{"compound": "GaN", "space_group": "P6₃mc, No. 186", "system": "ordered substitutional alloy with Sc occupying 1/2 of the Ga sites, wurtzite structure, neutral GaScN2 cell of symmetry P3m1, Sc fills whole (0001) planes, in tension along [0001], other stresses relaxed", "method": "r2SCAN", "d(Sc–N) of the most stretched bond at tensile strain ε = 22.5% [Å]": 2.700}